With r²SCAN, we obtain for Ti5MoSi2 (P-4m2) (remark: doubtful: it includes the strain energy of another functional's geometry) a ΔH<sub>f</sub> of -0.46 eV per atom.
With r²SCAN, we obtain for CsVS2O8 (C2/m) a ΔH<sub>f</sub> of -1.97 eV per atom.
Calculations on Al<sub>3</sub>InP<sub>4</sub>S<sub>12</sub>Se<sub>4</sub> (P1) with GGA-PBEsol yield a ΔH<sub>f</sub> of -0.48 eV per atom.
With HSE, we obtain for TaPtNi<sub>2</sub>Al<sub>4</sub> (R3m) a ΔH<sub>f</sub> of -0.60 eV per atom.
With HSE, we obtain for LaCuCdAs<sub>2</sub> (P3m1) a ΔH<sub>f</sub> of -0.84 eV per atom.
With PET-OMat-S (machine-learned potential), we obtain for Ca2BiInS5 (Cmc21) a ΔH<sub>f</sub> of -1.15 eV per atom.
With optB88-vdW, we obtain for TaW<sub>2</sub>Ti<sub>4</sub>Nb<sub>2</sub> (C2/m) (remark: doubtful: it includes the strain energy of another functional's geometry) a ΔH<sub>f</sub> of 0.00 eV per atom.
Calculations on VCu3 (P4/mmm) with HSE yield a ΔH<sub>f</sub> of 0.11 eV per atom.
With WC, we obtain for AlSb (Cmcm) a ΔH<sub>f</sub> of -0.01 eV per atom. Experiment gives AlSb (cubic, F-43m) a formation enthalpy of -50.2 kJ/mol (298 K).
With r²SCAN, we obtain for Cr<sub>2</sub>NiZn (P4/mmm) a ΔH<sub>f</sub> of 0.02 eV per atom.
With MACE-MPA-0 (machine-learned potential), we obtain for BaPd<sub>2</sub>Te<sub>4</sub> (P2<sub>1</sub>/m) a ΔH<sub>f</sub> of -0.70 eV per atom.
Calculations on Mg<sub>3</sub>HgZn<sub>4</sub>Te<sub>8</sub> (P3m1) with SevenNet-l3i5 (machine-learned potential) yield a ΔH<sub>f</sub> of -0.57 eV per atom.
With GGA-PBEsol, we obtain for GdAu<sub>2</sub>Si<sub>2</sub> (P4/nmm) a ΔH<sub>f</sub> of -0.63 eV per atom.
With PET-OMat-S (machine-learned potential), we obtain for Hf<sub>2</sub>IrGa<sub>3</sub> (R-3m) a ΔH<sub>f</sub> of -0.54 eV per atom.
Calculations on Mg<sub>4</sub>ZnCdO<sub>6</sub> (C2) with GGA-PBEsol yield a ΔH<sub>f</sub> of -2.25 eV per atom.
Calculations on MnWCo<sub>3</sub> (Cc) with GGA-PBEsol yield a ΔH<sub>f</sub> of 0.08 eV per atom.
Calculations on B<sub>4</sub>N<sub>2</sub>PSb (Cm) with GGA-PBEsol yield a ΔH<sub>f</sub> of -0.05 eV per atom.
Calculations on Ti3Ni3PtP4 (Cm) with BEEF-vdW (remark: doubtful: it includes the strain energy of another functional's geometry) yield a ΔH<sub>f</sub> of -0.71 eV per atom.
With LDA, we obtain for MnCu<sub>3</sub>Te<sub>4</sub> (P-43m) a ΔH<sub>f</sub> of -0.03 eV per atom.
With GGA-PBEsol, we obtain for Sr<sub>4</sub>SiGe<sub>3</sub> (Cm) a ΔH<sub>f</sub> of -0.63 eV per atom.
With r²SCAN, we obtain for Zn<sub>4</sub>Pb<sub>3</sub>Se<sub>3</sub>Te<sub>4</sub> (R3m) a ΔH<sub>f</sub> of -0.48 eV per atom.
Calculations on Gd<sub>4</sub>PdO<sub>7</sub> (C2/m) with GGA-PBEsol yield a ΔH<sub>f</sub> of -3.04 eV per atom.
Calculations on GeSiC<sub>3</sub> (R3m) with SevenNet-0 (machine-learned potential) (remark: doubtful: it includes the strain energy of another functional's geometry) yield a ΔH<sub>f</sub> of 0.64 eV per atom.
Calculations on Mg<sub>4</sub>PdZn<sub>2</sub> (R-3m) with PET-OMat-S (machine-learned potential) yield a ΔH<sub>f</sub> of -0.25 eV per atom.